PBEsol gives B impurity in the (111) Σ7 twist grain boundary of FCC Cu (1.16 nm² per solute atom) (remark: the same calculation in r2SCAN missed its lab check) a segregation energy from an interstitial site in bulk Cu (negative if bound) (most stable site) of -0.61 eV.